DFT results

We ran GGA-PBEsol on Bi₂NiRuTi₂ (I4̄2d, No. 122) (+1.6% biaxial strain in the (001) plane, other dimensions held) and found that its hole eff. mass (directional harmonic avg.) is 0.695 m_e, its strain energy per atom is 8.774 meV atom⁻¹ and its average in-plane stress (tensile positive) is 4.455 GPa.

When ZnCdMg₂Se₄ (Cm, No. 8) is calculated with vdW-DF-cx, the hole eff. mass (directional harmonic avg.) is 0.338 m_e.

When Sr₄Li₄As₃P (Pm, No. 6) (at 1 GPa) is calculated with GGA-PBEsol, the hole eff. mass (directional harmonic avg.) is 0.304 m_e.

When MgPbSe₂ (Pmc2₁, No. 26) is calculated with HSE (remark: doubtful), the hole eff. mass (directional harmonic avg.) is 0.875 m_e.

When C₁₂H₁₂Se₄ (C2/m, No. 12) (at 4.5 GPa) is calculated with r²SCAN (remark: doubtful), the hole eff. mass (directional harmonic avg.) is 0.661 m_e.

We ran SCAN on AuKCl₄ (C2/c, No. 15) and found that its hole eff. mass (directional harmonic avg.) is 2.383 m_e.

When BiRb₂CsO₄ (I4̄2m, No. 121) is calculated with vdW-DF-cx (remark: doubtful), the hole eff. mass (directional harmonic avg.) is 3.415 m_e.

We ran rVV10 on C₆Cl₂N₂S₄ (P2₁/c, No. 14) (+1.2% biaxial strain in the (001) plane) (remark: doubtful) and found that its hole eff. mass (directional harmonic avg.) is 3.596 m_e.

We ran GGA-PBEsol on Al₂SSe₂ (I4₁md, No. 109) and found that its hole eff. mass (directional harmonic avg.) is 0.479 m_e.

When Pb2SeBr2 (R-3m) (-3.6% uniaxial strain along [1-100]) is calculated with LDA, the hole eff. mass (directional harmonic avg.) is 0.495 m_e.

We ran HSE on TlVF8 (Amm2) (+2% uniaxial strain along [001], other dimensions held) (remark: doubtful) and found that its hole eff. mass (directional harmonic avg.) is 0.866 m_e.

We ran GLLB-SC on GaAlTeSSe (Pc, No. 7) and found that its hole eff. mass (directional harmonic avg.) is 0.584 m_e.